First-principles data

1. Ag2CuPO4 [P1]: r²SCAN largest electro-optic tensor element r$_{ij}$ 10.9 pm/V, (n³r)_max 126 pm/V, highest n³r normalized by the relative permittivity in the field direction 12.7 pm/V
2. YSi$_{3}$N$_{5}$ [P2$_{1}$2$_{1}$2$_{1}$]: r²SCAN largest electro-optic tensor element r$_{ij}$ 0.31 pm/V, (n³r)_max 3.34 pm/V, highest n³r normalized by the relative permittivity in the field direction 0.27 pm/V
3. Ca2W3O8 [Cm]: r²SCAN and r²SCAN+U largest electro-optic tensor element r$_{ij}$ 4.58 pm/V, (n³r)_max 64.0 pm/V, highest n³r normalized by the relative permittivity in the field direction 6.65 pm/V
4. chalcopyrite Ga$_{2}$AsP: r²SCAN largest electro-optic tensor element r$_{ij}$ 1.96 pm/V, (n³r)_max 65.1 pm/V, highest n³r normalized by the relative permittivity in the field direction 5.28 pm/V